Relaxed structures from a DFT study of the reaction PH2C(CH3)3(g) → PH2* + C(CH3)3* (dissociative adsorption; PH2 goes to the Si rest atom and C(CH3)3 to the Si adatom) at an adatom and the nearest rest atom (bare Si and bare Si) on clean Si(111)-2×2 with adatoms

They can include metastable forms and reference structures, such as a clean host or a free molecule. Learned potentials proposed many of the starting structures, and made any amorphous part.

A slab (C4H23PSi99), relaxed in r2SCAN+rVV10 with the first 36 atoms held:
127
Lattice="13.3149 0 0 6.6575 11.5311 0 0 0 30" pbc="T T F"
H 0 0 6
H 6.657 0 6
H 3.329 1.922 6
H 9.986 1.922 6
H 6.658 3.844 6
H 13.315 3.844 6
H 3.329 5.766 6
H 9.986 5.766 6
H 6.657 7.687 6
H 13.315 7.687 6
H 9.986 9.609 6
H 16.644 9.609 6
Si 0 0 7.49
Si 6.657 0 7.49
Si 3.329 1.922 7.49
Si 9.986 1.922 7.49
Si 6.658 3.844 7.49
Si 13.315 3.844 7.49
Si 3.329 5.766 7.49
Si 9.986 5.766 7.49
Si 6.657 7.687 7.49
Si 13.315 7.687 7.49
Si 9.986 9.609 7.49
Si 16.644 9.609 7.49
Si 2.219 0 8.275
Si 8.877 0 8.275
Si 5.548 1.922 8.275
Si 12.205 1.922 8.275
Si 2.219 3.844 8.275
Si 8.877 3.844 8.275
Si 5.548 5.766 8.275
Si 12.205 5.766 8.275
Si 8.877 7.687 8.275
Si 15.534 7.687 8.275
Si 5.548 9.609 8.275
Si 12.205 9.609 8.275
Si 2.214 0.005 10.636
Si 5.548 1.921 10.587
Si 12.211 1.921 10.639
Si 8.877 3.85 10.636
Si 15.526 3.84 10.636
Si 5.554 5.769 10.637
Si 12.205 5.764 10.59
Si 8.877 7.687 10.635
Si 15.531 7.691 10.638
Si 5.547 9.609 10.59
Si 12.214 9.607 10.637
Si 15.535 11.522 10.635
Si 4.45 0.02 11.389
Si 7.745 1.919 11.382
Si 4.447 3.824 11.385
Si 11.109 3.864 11.4
Si 7.771 5.77 11.445
Si 14.398 5.766 11.4
Si 11.109 7.666 11.398
Si 17.763 7.71 11.4
Si 7.742 9.611 11.396
Si 17.767 11.509 11.401
Si 1.11 1.921 11.458
Si 14.427 9.608 11.457
Si 4.471 0.047 13.741
Si 7.717 1.914 13.729
Si 4.464 3.793 13.733
Si 7.694 9.61 13.748
Si 14.411 1.92 13.836
Si 11.138 3.901 13.752
Si 7.785 5.788 13.816
Si 14.354 5.763 13.752
Si 11.14 7.62 13.751
Si 4.474 7.749 13.752
Si 14.437 9.592 13.834
Si 17.793 11.463 13.754
Si 10 1.917 14.2
Si 16.641 5.77 14.201
Si 9.984 9.596 14.187
Si 3.321 1.919 14.618
Si 6.672 3.859 14.567
Si 13.324 11.518 14.611
Si 0.005 0.002 14.666
Si 13.321 3.838 14.666
Si 9.988 5.761 14.657
Si 6.66 7.683 14.652
Si 13.322 7.689 14.665
Si 16.642 9.607 14.671
Si 10.006 1.905 16.482
Si 16.639 5.764 16.483
Si 9.99 9.591 16.467
Si 6.688 3.882 16.945
Si 3.291 1.923 17.019
Si 13.35 11.487 17.013
Si 13.242 3.948 17.067
Si 10.139 5.767 17.058
Si 13.266 7.548 17.068
Si 6.601 7.805 17.05
Si 16.792 9.588 17.074
Si 19.891 11.407 17.068
Si 9 0.093 17.635
Si 5.561 1.922 17.582
Si 12.09 1.914 17.604
Si 8.992 3.735 17.594
Si 15.575 3.988 17.635
Si 5.409 5.799 17.598
Si 15.605 7.575 17.603
Si 8.938 7.769 17.574
Si 12.065 9.55 17.608
Si 8.914 11.372 17.604
Si 12.212 5.755 18.167
Si 5.559 9.594 18.168
Si 10.012 1.929 19.006
Si 16.649 5.783 19.017
Si 9.963 9.556 18.963
P 5.835 2.399 19.805
H 7.219 2.58 20.018
H 5.321 3.7 20.005
H 3.397 0.799 20.297
H 12.283 11.027 20.323
C 5.912 0.054 21.217
H 7.002 0.128 21.246
C 3.727 1.335 21.189
H 3.258 2.322 21.195
C 5.251 1.432 21.263
H 3.364 0.783 22.06
H 12.245 11.007 22.086
C 5.686 2.202 22.513
H 6.772 2.3 22.573
H 5.241 3.199 22.551
H 5.35 1.65 23.395

A slab (C4H23PSi99, net moment 2 μB), relaxed in r2SCAN+rVV10 with the first 36 atoms held:
127
Lattice="13.3149 0 0 6.6575 11.5311 0 0 0 30" pbc="T T F"
H 0 0 6
H 6.657 0 6
H 3.329 1.922 6
H 9.986 1.922 6
H 6.658 3.844 6
H 13.315 3.844 6
H 3.329 5.766 6
H 9.986 5.766 6
H 6.657 7.687 6
H 13.315 7.687 6
H 9.986 9.609 6
H 16.644 9.609 6
Si 0 0 7.49
Si 6.657 0 7.49
Si 3.329 1.922 7.49
Si 9.986 1.922 7.49
Si 6.658 3.844 7.49
Si 13.315 3.844 7.49
Si 3.329 5.766 7.49
Si 9.986 5.766 7.49
Si 6.657 7.687 7.49
Si 13.315 7.687 7.49
Si 9.986 9.609 7.49
Si 16.644 9.609 7.49
Si 2.219 0 8.275
Si 8.877 0 8.275
Si 5.548 1.922 8.275
Si 12.205 1.922 8.275
Si 2.219 3.844 8.275
Si 8.877 3.844 8.275
Si 5.548 5.766 8.275
Si 12.205 5.766 8.275
Si 8.877 7.687 8.275
Si 15.534 7.687 8.275
Si 5.548 9.609 8.275
Si 12.205 9.609 8.275
Si 2.213 0.007 10.638
Si 5.548 1.922 10.587
Si 12.21 1.921 10.639
Si 8.877 3.849 10.637
Si 15.526 3.841 10.636
Si 5.552 5.769 10.637
Si 12.206 5.764 10.588
Si 8.876 7.686 10.636
Si 15.531 7.691 10.639
Si 12.214 9.608 10.638
Si 18.861 9.609 10.588
Si 15.535 11.523 10.636
Si 4.45 0.02 11.391
Si 7.744 1.918 11.385
Si 4.447 3.822 11.385
Si 11.11 3.866 11.4
Si 7.769 5.769 11.445
Si 14.396 5.767 11.401
Si 11.11 7.666 11.396
Si 17.765 7.711 11.4
Si 7.741 9.611 11.396
Si 17.769 11.507 11.401
Si 14.423 1.923 11.459
Si 14.427 9.608 11.459
Si 4.469 0.055 13.747
Si 7.717 1.921 13.732
Si 4.462 3.8 13.732
Si 14.404 1.925 13.837
Si 11.136 3.9 13.75
Si 7.781 5.79 13.817
Si 14.351 5.761 13.752
Si 11.14 7.617 13.751
Si 17.781 7.751 13.75
Si 7.683 9.613 13.752
Si 14.436 9.594 13.837
Si 17.785 11.466 13.752
Si 9.996 1.919 14.21
Si 16.636 5.773 14.21
Si 9.979 9.598 14.17
Si 3.315 1.927 14.618
Si 6.668 3.863 14.575
Si 13.325 11.522 14.617
Si 13.312 0.007 14.668
Si 13.316 3.841 14.677
Si 9.985 5.761 14.656
Si 6.653 7.684 14.656
Si 13.321 7.689 14.668
Si 16.64 9.609 14.677
Si 9.998 1.913 16.483
Si 16.626 5.774 16.482
Si 9.975 9.595 16.451
Si 3.284 1.945 17.023
Si 6.685 3.895 16.954
Si 13.356 11.504 17.022
Si 13.233 3.949 17.078
Si 10.132 5.756 17.058
Si 13.27 7.542 17.074
Si 6.575 7.808 17.058
Si 16.774 9.593 17.078
Si 19.865 11.422 17.074
Si 5.555 1.934 17.587
Si 12.059 1.927 17.634
Si 8.988 3.722 17.613
Si 5.383 5.802 17.614
Si 15.61 7.565 17.633
Si 8.917 7.759 17.559
Si 12.07 9.557 17.586
Si 8.897 11.389 17.587
Si 9.006 0.114 17.651
Si 15.567 4.013 17.651
Si 12.202 5.759 18.174
Si 5.543 9.603 18.174
Si 9.957 9.561 18.882
Si 9.997 1.933 19.066
Si 16.645 5.783 19.066
P 5.832 2.407 19.81
H 7.217 2.59 20.021
H 5.312 3.704 20.021
H 3.402 0.798 20.293
H 12.292 11.032 20.297
C 5.922 0.049 21.197
H 7.011 0.125 21.223
C 3.733 1.322 21.191
H 3.26 2.308 21.21
C 5.257 1.424 21.26
H 3.374 0.758 22.056
H 12.26 10.99 22.06
C 5.694 2.182 22.517
H 6.78 2.284 22.572
H 5.245 3.175 22.57
H 5.365 1.618 23.394

A slab (C4H23PSi99), relaxed in r2SCAN+rVV10 with the first 36 atoms held:
127
Lattice="13.3149 0 0 6.6575 11.5311 0 0 0 30" pbc="T T F"
H 0 0 6
H 6.657 0 6
H 3.329 1.922 6
H 9.986 1.922 6
H 6.658 3.844 6
H 13.315 3.844 6
H 3.329 5.766 6
H 9.986 5.766 6
H 6.657 7.687 6
H 13.315 7.687 6
H 9.986 9.609 6
H 16.644 9.609 6
Si 0 0 7.49
Si 6.657 0 7.49
Si 3.329 1.922 7.49
Si 9.986 1.922 7.49
Si 6.658 3.844 7.49
Si 13.315 3.844 7.49
Si 3.329 5.766 7.49
Si 9.986 5.766 7.49
Si 6.657 7.687 7.49
Si 13.315 7.687 7.49
Si 9.986 9.609 7.49
Si 16.644 9.609 7.49
Si 2.219 0 8.275
Si 8.877 0 8.275
Si 5.548 1.922 8.275
Si 12.205 1.922 8.275
Si 2.219 3.844 8.275
Si 8.877 3.844 8.275
Si 5.548 5.766 8.275
Si 12.205 5.766 8.275
Si 8.877 7.687 8.275
Si 15.534 7.687 8.275
Si 5.548 9.609 8.275
Si 12.205 9.609 8.275
Si 2.214 0.006 10.636
Si 5.549 1.922 10.586
Si 12.211 1.92 10.64
Si 8.878 3.849 10.635
Si 15.526 3.839 10.636
Si 5.554 5.769 10.637
Si 12.205 5.763 10.59
Si 8.876 7.686 10.635
Si 15.531 7.69 10.638
Si 12.215 9.607 10.637
Si 18.861 9.609 10.59
Si 15.536 11.522 10.635
Si 4.45 0.02 11.387
Si 7.745 1.919 11.382
Si 4.447 3.823 11.385
Si 11.11 3.863 11.402
Si 7.771 5.769 11.444
Si 14.399 5.765 11.401
Si 11.11 7.666 11.396
Si 17.763 7.709 11.399
Si 7.741 9.611 11.395
Si 17.767 11.509 11.403
Si 1.11 1.921 11.459
Si 14.428 9.608 11.456
Si 4.474 0.048 13.74
Si 7.722 1.914 13.728
Si 4.467 3.792 13.734
Si 7.691 9.611 13.748
Si 14.412 1.921 13.837
Si 11.136 3.898 13.754
Si 7.786 5.787 13.814
Si 14.353 5.76 13.754
Si 11.141 7.617 13.75
Si 17.787 7.75 13.752
Si 14.44 9.593 13.833
Si 17.791 11.466 13.756
Si 10 1.917 14.212
Si 16.641 5.77 14.197
Si 9.984 9.595 14.176
Si 3.323 1.919 14.616
Si 6.674 3.858 14.568
Si 6.66 7.682 14.648
Si 13.327 11.519 14.61
Si 0.004 0.003 14.668
Si 13.32 3.837 14.671
Si 9.988 5.761 14.657
Si 13.323 7.69 14.662
Si 16.643 9.608 14.674
Si 10.001 1.904 16.49
Si 16.637 5.765 16.48
Si 9.988 9.588 16.456
Si 6.7 3.879 16.946
Si 3.298 1.927 17.019
Si 6.594 7.805 17.046
Si 13.36 11.492 17.01
Si 13.234 3.939 17.072
Si 10.137 5.753 17.058
Si 13.267 7.544 17.065
Si 16.787 9.598 17.078
Si 19.879 11.416 17.07
Si 5.569 1.924 17.586
Si 12.072 1.915 17.625
Si 8.996 3.725 17.615
Si 15.569 3.986 17.629
Si 5.41 5.793 17.592
Si 15.606 7.579 17.6
Si 8.934 7.758 17.56
Si 12.071 9.554 17.594
Si 8.907 11.378 17.59
Si 9.004 0.103 17.654
Si 12.211 5.754 18.166
Si 5.558 9.595 18.167
Si 9.961 9.557 18.914
Si 16.649 5.779 19.003
Si 10.008 1.93 19.073
P 5.892 2.373 19.808
H 7.288 2.384 20.039
H 5.535 3.725 20.002
H 3.326 0.947 20.231
H 12.129 11.046 20.368
C 3.651 1.494 21.119
H 3.253 2.51 21.065
C 5.738 0.066 21.272
C 5.174 1.487 21.259
H 6.826 0.064 21.372
H 3.212 1.003 21.991
H 11.976 11.057 22.125
C 5.608 2.254 22.512
H 5.218 3.273 22.519
H 6.694 2.292 22.61
H 5.21 1.736 23.389

A slab (C4H23PSi99), relaxed in r2SCAN+rVV10 with the first 36 atoms held:
127
Lattice="13.3149 0 0 6.6575 11.5311 0 0 0 30" pbc="T T F"
H 0 0 6
H 6.657 0 6
H 3.329 1.922 6
H 9.986 1.922 6
H 6.658 3.844 6
H 13.315 3.844 6
H 3.329 5.766 6
H 9.986 5.766 6
H 6.657 7.687 6
H 13.315 7.687 6
H 9.986 9.609 6
H 16.644 9.609 6
Si 0 0 7.49
Si 6.657 0 7.49
Si 3.329 1.922 7.49
Si 9.986 1.922 7.49
Si 6.658 3.844 7.49
Si 13.315 3.844 7.49
Si 3.329 5.766 7.49
Si 9.986 5.766 7.49
Si 6.657 7.687 7.49
Si 13.315 7.687 7.49
Si 9.986 9.609 7.49
Si 16.644 9.609 7.49
Si 2.219 0 8.275
Si 8.877 0 8.275
Si 5.548 1.922 8.275
Si 12.205 1.922 8.275
Si 2.219 3.844 8.275
Si 8.877 3.844 8.275
Si 5.548 5.766 8.275
Si 12.205 5.766 8.275
Si 8.877 7.687 8.275
Si 15.534 7.687 8.275
Si 5.548 9.609 8.275
Si 12.205 9.609 8.275
Si 2.213 0.007 10.638
Si 5.548 1.922 10.587
Si 12.21 1.921 10.639
Si 8.877 3.849 10.637
Si 15.526 3.841 10.637
Si 5.552 5.769 10.637
Si 12.206 5.763 10.587
Si 8.876 7.686 10.636
Si 15.531 7.691 10.639
Si 12.214 9.608 10.638
Si 18.861 9.609 10.588
Si 15.535 11.523 10.637
Si 4.45 0.02 11.39
Si 7.743 1.918 11.386
Si 4.447 3.822 11.385
Si 11.111 3.866 11.4
Si 7.769 5.769 11.445
Si 14.395 5.766 11.402
Si 11.11 7.666 11.396
Si 17.765 7.712 11.4
Si 7.741 9.611 11.396
Si 17.768 11.506 11.402
Si 14.423 1.923 11.459
Si 14.427 9.608 11.459
Si 4.47 0.055 13.747
Si 7.717 1.92 13.732
Si 4.462 3.8 13.732
Si 14.405 1.925 13.837
Si 11.136 3.9 13.75
Si 7.781 5.79 13.816
Si 14.351 5.76 13.752
Si 11.141 7.616 13.752
Si 17.781 7.751 13.75
Si 7.682 9.613 13.752
Si 14.437 9.593 13.837
Si 17.785 11.465 13.753
Si 9.997 1.919 14.211
Si 16.636 5.773 14.21
Si 9.979 9.597 14.166
Si 3.315 1.927 14.617
Si 6.669 3.862 14.576
Si 13.326 11.521 14.617
Si 13.313 0.006 14.668
Si 13.316 3.841 14.678
Si 9.985 5.76 14.656
Si 6.653 7.683 14.655
Si 13.322 7.689 14.668
Si 16.641 9.609 14.679
Si 9.977 9.593 16.447
Si 9.997 1.913 16.483
Si 16.627 5.772 16.482
Si 3.285 1.947 17.022
Si 6.686 3.894 16.956
Si 13.357 11.504 17.023
Si 13.234 3.947 17.079
Si 10.133 5.753 17.058
Si 13.272 7.54 17.074
Si 6.572 7.807 17.057
Si 16.775 9.592 17.081
Si 19.863 11.421 17.073
Si 5.555 1.934 17.588
Si 12.058 1.927 17.635
Si 8.989 3.72 17.617
Si 5.382 5.799 17.614
Si 15.612 7.563 17.635
Si 8.916 7.755 17.554
Si 12.072 9.555 17.585
Si 8.896 11.39 17.581
Si 9.007 0.114 17.653
Si 15.568 4.014 17.652
Si 12.202 5.758 18.175
Si 5.545 9.602 18.177
Si 9.955 9.561 18.869
Si 9.999 1.933 19.07
Si 16.646 5.78 19.07
P 5.843 2.401 19.812
H 7.234 2.471 20.047
H 5.429 3.738 20
H 3.307 0.931 20.247
H 12.133 11.062 20.35
C 3.633 1.473 21.136
H 3.219 2.484 21.097
C 5.742 0.077 21.256
H 6.831 0.091 21.343
C 5.157 1.49 21.261
H 3.21 0.968 22.008
H 12 11.054 22.109
C 5.589 2.252 22.517
H 5.191 3.268 22.531
H 6.676 2.3 22.61
H 5.2 1.727 23.393

A slab (C4H23PSi99), relaxed in r2SCAN+rVV10 with the first 36 atoms held:
127
Lattice="13.3149 0 0 6.6575 11.5311 0 0 0 30" pbc="T T F"
H 0 0 6
H 6.657 0 6
H 3.329 1.922 6
H 9.986 1.922 6
H 6.658 3.844 6
H 13.315 3.844 6
H 3.329 5.766 6
H 9.986 5.766 6
H 6.657 7.687 6
H 13.315 7.687 6
H 9.986 9.609 6
H 16.644 9.609 6
Si 0 0 7.49
Si 6.657 0 7.49
Si 3.329 1.922 7.49
Si 9.986 1.922 7.49
Si 6.658 3.844 7.49
Si 13.315 3.844 7.49
Si 3.329 5.766 7.49
Si 9.986 5.766 7.49
Si 6.657 7.687 7.49
Si 13.315 7.687 7.49
Si 9.986 9.609 7.49
Si 16.644 9.609 7.49
Si 2.219 0 8.275
Si 8.877 0 8.275
Si 5.548 1.922 8.275
Si 12.205 1.922 8.275
Si 2.219 3.844 8.275
Si 8.877 3.844 8.275
Si 5.548 5.766 8.275
Si 12.205 5.766 8.275
Si 8.877 7.687 8.275
Si 15.534 7.687 8.275
Si 5.548 9.609 8.275
Si 12.205 9.609 8.275
Si 2.211 0.005 10.635
Si 5.549 1.922 10.587
Si 12.21 1.923 10.64
Si 15.528 3.837 10.638
Si 8.879 3.851 10.635
Si 5.556 5.767 10.637
Si 12.204 5.765 10.59
Si 8.872 7.683 10.638
Si 15.534 7.687 10.634
Si 12.212 9.606 10.636
Si 18.862 9.612 10.59
Si 15.536 11.526 10.636
Si 4.446 0.02 11.381
Si 7.744 1.925 11.383
Si 4.449 3.824 11.39
Si 11.11 3.867 11.403
Si 14.398 5.764 11.397
Si 4.452 7.709 11.395
Si 11.106 7.666 11.398
Si 7.741 9.61 11.398
Si 14.429 9.604 11.443
Si 17.768 11.511 11.404
Si 1.109 1.921 11.46
Si 7.77 5.764 11.456
Si 4.469 0.049 13.731
Si 7.723 1.925 13.727
Si 4.474 3.791 13.743
Si 4.481 7.754 13.748
Si 14.409 1.918 13.839
Si 11.132 3.901 13.754
Si 7.781 5.775 13.833
Si 14.347 5.757 13.75
Si 11.131 7.616 13.753
Si 7.691 9.611 13.753
Si 14.445 9.582 13.813
Si 17.792 11.473 13.755
Si 9.999 1.921 14.219
Si 16.64 5.774 14.178
Si 9.983 9.599 14.185
Si 3.321 1.919 14.616
Si 6.67 3.85 14.616
Si 13.318 7.688 14.65
Si 13.333 11.511 14.562
Si 0.003 0.002 14.676
Si 13.317 3.835 14.67
Si 9.985 5.759 14.672
Si 6.664 7.68 14.656
Si 16.646 9.609 14.66
Si 9.998 1.919 16.495
Si 16.641 5.768 16.458
Si 9.973 9.59 16.469
Si 13.368 11.487 16.938
Si 3.301 1.911 17.02
Si 6.706 3.87 17.015
Si 13.22 3.935 17.072
Si 10.128 5.751 17.075
Si 13.252 7.547 17.052
Si 6.599 7.814 17.057
Si 16.788 9.611 17.06
Si 19.875 11.423 17.079
Si 9 0.109 17.632
Si 5.573 1.905 17.585
Si 12.057 1.912 17.644
Si 15.562 3.985 17.596
Si 5.408 5.8 17.595
Si 15.591 7.601 17.562
Si 8.941 7.768 17.586
Si 12.075 9.567 17.573
Si 8.9 11.381 17.614
Si 9.002 3.717 17.662
Si 12.212 5.757 18.167
Si 5.548 9.6 18.169
Si 16.618 5.807 18.926
Si 9.99 9.583 18.942
Si 9.998 1.905 19.12
P 5.925 1.469 19.805
H 5.573 0.119 20.015
H 7.324 1.462 20.022
H 3.376 2.935 20.239
H 5.548 4.329 20.34
H 3.29 1.37 21.068
C 3.7 2.382 21.122
C 5.224 2.371 21.253
C 5.804 3.786 21.252
H 6.892 3.774 21.354
H 3.271 2.874 21.999
H 5.388 4.342 22.096
H 5.251 0.595 22.527
C 5.656 1.609 22.509
H 6.743 1.554 22.598
H 5.274 2.139 23.386

A slab (C4H23PSi99), relaxed in r2SCAN+rVV10 with the first 36 atoms held:
127
Lattice="13.3149 0 0 6.6575 11.5311 0 0 0 30" pbc="T T F"
H 0 0 6
H 6.657 0 6
H 3.329 1.922 6
H 9.986 1.922 6
H 6.658 3.844 6
H 13.315 3.844 6
H 3.329 5.766 6
H 9.986 5.766 6
H 6.657 7.687 6
H 13.315 7.687 6
H 9.986 9.609 6
H 16.644 9.609 6
Si 0 0 7.49
Si 6.657 0 7.49
Si 3.329 1.922 7.49
Si 9.986 1.922 7.49
Si 6.658 3.844 7.49
Si 13.315 3.844 7.49
Si 3.329 5.766 7.49
Si 9.986 5.766 7.49
Si 6.657 7.687 7.49
Si 13.315 7.687 7.49
Si 9.986 9.609 7.49
Si 16.644 9.609 7.49
Si 2.219 0 8.275
Si 8.877 0 8.275
Si 5.548 1.922 8.275
Si 12.205 1.922 8.275
Si 2.219 3.844 8.275
Si 8.877 3.844 8.275
Si 5.548 5.766 8.275
Si 12.205 5.766 8.275
Si 8.877 7.687 8.275
Si 15.534 7.687 8.275
Si 5.548 9.609 8.275
Si 12.205 9.609 8.275
Si 2.211 0.003 10.636
Si 5.548 1.921 10.586
Si 12.21 1.924 10.639
Si 15.528 3.837 10.638
Si 8.878 3.853 10.636
Si 5.557 5.767 10.638
Si 12.203 5.766 10.588
Si 8.873 7.685 10.639
Si 15.533 7.689 10.636
Si 5.548 9.612 10.588
Si 12.21 9.606 10.637
Si 15.535 11.526 10.637
Si 4.447 0.022 11.385
Si 7.743 1.925 11.385
Si 4.45 3.824 11.39
Si 11.111 3.869 11.402
Si 14.399 5.764 11.395
Si 4.453 7.709 11.396
Si 11.107 7.664 11.4
Si 7.738 9.609 11.402
Si 14.427 9.606 11.445
Si 17.768 11.509 11.4
Si 1.108 1.92 11.459
Si 7.769 5.766 11.459
Si 4.463 0.043 13.732
Si 7.717 1.924 13.732
Si 4.47 3.788 13.747
Si 14.405 1.919 13.837
Si 11.127 3.91 13.752
Si 7.78 5.781 13.837
Si 14.339 5.763 13.751
Si 11.123 7.625 13.75
Si 4.484 7.76 13.752
Si 7.694 9.615 13.752
Si 14.439 9.585 13.817
Si 17.794 11.476 13.75
Si 9.996 1.925 14.211
Si 16.637 5.777 14.164
Si 9.978 9.602 14.211
Si 3.315 1.916 14.617
Si 6.669 3.853 14.618
Si 13.326 11.513 14.575
Si 0.001 0.003 14.678
Si 13.313 3.837 14.667
Si 9.983 5.766 14.679
Si 6.665 7.686 14.668
Si 13.311 7.691 14.656
Si 16.643 9.615 14.656
Si 16.635 5.784 16.445
Si 9.998 1.934 16.483
Si 9.969 9.604 16.483
Si 3.285 1.897 17.021
Si 6.699 3.869 17.023
Si 13.345 11.48 16.955
Si 13.208 3.953 17.073
Si 10.117 5.785 17.08
Si 13.228 7.568 17.057
Si 6.618 7.836 17.073
Si 16.792 9.625 17.058
Si 19.891 11.427 17.08
Si 8.99 0.126 17.617
Si 5.555 1.908 17.588
Si 12.059 1.916 17.635
Si 15.555 3.984 17.579
Si 5.417 5.819 17.582
Si 15.572 7.622 17.551
Si 8.956 7.813 17.637
Si 12.04 9.575 17.615
Si 9.007 3.731 17.653
Si 8.909 11.361 17.652
Si 12.201 5.771 18.175
Si 18.861 9.616 18.176
Si 16.614 5.815 18.863
Si 9.999 1.913 19.07
Si 9.989 9.596 19.073
P 5.837 1.438 19.811
H 5.397 0.11 20.003
H 7.228 1.341 20.041
H 3.325 2.942 20.255
H 5.51 4.318 20.336
H 3.223 1.399 21.121
C 3.651 2.404 21.147
C 5.781 3.772 21.242
C 5.176 2.368 21.26
H 6.871 3.743 21.314
H 3.243 2.923 22.018
H 5.4 4.335 22.097
H 5.198 0.596 22.54
C 5.609 1.606 22.517
H 6.696 1.546 22.601
H 5.234 2.142 23.393

A slab (C4H23PSi99), relaxed in r2SCAN+rVV10 with the first 36 atoms held:
127
Lattice="13.3149 0 0 6.6575 11.5311 0 0 0 30" pbc="T T F"
H 0 0 6
H 6.657 0 6
H 3.329 1.922 6
H 9.986 1.922 6
H 6.658 3.844 6
H 13.315 3.844 6
H 3.329 5.766 6
H 9.986 5.766 6
H 6.657 7.687 6
H 13.315 7.687 6
H 9.986 9.609 6
H 16.644 9.609 6
Si 0 0 7.49
Si 6.657 0 7.49
Si 3.329 1.922 7.49
Si 9.986 1.922 7.49
Si 6.658 3.844 7.49
Si 13.315 3.844 7.49
Si 3.329 5.766 7.49
Si 9.986 5.766 7.49
Si 6.657 7.687 7.49
Si 13.315 7.687 7.49
Si 9.986 9.609 7.49
Si 16.644 9.609 7.49
Si 2.219 0 8.275
Si 8.877 0 8.275
Si 5.548 1.922 8.275
Si 12.205 1.922 8.275
Si 2.219 3.844 8.275
Si 8.877 3.844 8.275
Si 5.548 5.766 8.275
Si 12.205 5.766 8.275
Si 8.877 7.687 8.275
Si 15.534 7.687 8.275
Si 5.548 9.609 8.275
Si 12.205 9.609 8.275
Si 2.214 0.005 10.639
Si 5.545 1.922 10.585
Si 12.206 1.922 10.635
Si 8.876 3.849 10.636
Si 15.529 3.839 10.639
Si 5.556 5.769 10.639
Si 12.207 5.768 10.586
Si 8.874 7.681 10.64
Si 15.532 7.694 10.64
Si 5.55 9.607 10.586
Si 12.213 9.606 10.639
Si 15.533 11.525 10.637
Si 4.452 0.018 11.393
Si 7.735 1.922 11.384
Si 4.452 3.825 11.393
Si 11.113 3.873 11.393
Si 14.4 5.767 11.4
Si 4.451 7.71 11.401
Si 11.108 7.665 11.402
Si 7.743 9.608 11.4
Si 17.77 11.501 11.393
Si 14.417 1.922 11.451
Si 7.769 5.764 11.46
Si 14.426 9.611 11.46
Si 4.481 0.054 13.749
Si 7.709 1.922 13.725
Si 4.481 3.789 13.748
Si 11.129 3.903 13.736
Si 17.786 11.472 13.736
Si 14.399 1.922 13.823
Si 7.776 5.772 13.837
Si 14.343 5.761 13.756
Si 11.131 7.611 13.759
Si 17.788 7.763 13.759
Si 7.685 9.615 13.756
Si 14.434 9.603 13.838
Si 9.989 1.922 14.18
Si 16.641 5.772 14.18
Si 9.983 9.601 14.18
Si 3.305 1.922 14.597
Si 6.676 3.847 14.639
Si 13.333 11.528 14.64
Si 13.309 0.007 14.669
Si 13.309 3.837 14.669
Si 9.982 5.753 14.677
Si 6.66 7.681 14.661
Si 13.318 7.695 14.662
Si 16.64 9.622 14.677
Si 9.991 1.924 16.418
Si 16.64 5.783 16.458
Si 9.984 9.601 16.459
Si 6.698 0.026 17.043
Si 3.341 1.924 16.983
Si 6.696 3.82 17.041
Si 13.209 3.941 17.073
Si 10.125 5.734 17.084
Si 13.246 7.554 17.068
Si 6.591 7.823 17.067
Si 16.782 9.645 17.084
Si 19.865 11.437 17.073
Si 12.015 1.923 17.637
Si 15.556 3.969 17.583
Si 5.432 5.784 17.593
Si 15.594 7.616 17.578
Si 8.937 7.762 17.578
Si 12.089 9.593 17.594
Si 8.897 11.41 17.584
Si 9.023 0.177 17.683
Si 9.021 3.67 17.682
Si 5.536 1.923 17.769
Si 12.208 5.762 18.176
Si 5.551 9.614 18.175
Si 16.634 5.78 18.866
Si 9.975 9.596 18.867
Si 10.047 1.924 19.095
P 5.517 1.928 20.041
H 4.567 0.87 20.127
H 4.515 2.937 20.121
H 12.082 0.696 20.864
H 12.008 3.261 20.864
C 10.277 1.926 20.992
H 10.475 4.103 21.098
H 17.259 11.295 21.086
C 11.107 0.693 21.358
H 8.359 0.99 21.45
C 11.036 3.203 21.362
H 8.309 2.751 21.455
C 8.927 1.887 21.705
H 11.279 0.678 22.44
H 11.212 3.222 22.444
H 9.084 1.888 22.79
